First-principles data

Ni3Ge (space group P63/mmc) was studied in r²SCAN, where its crystallographic density Dx equals 9.37 g/cm^3, its atomisation energy per atom equals 4.66 eV atom⁻¹ and its density of states at the Fermi level equals 0.544 per eV per atom.